Within rev-vdW-DF2, gaseous In(C4H10NO)(Me)2 (C4H10NO has SMILES CNCCC[O-]) (from the crystal with space group P21, 2 formula units per primitive cell, hypothetical packing copied from the Ga analogue) is found to have a lowest vibrational frequency in the harmonic approximation of 29 1/cm.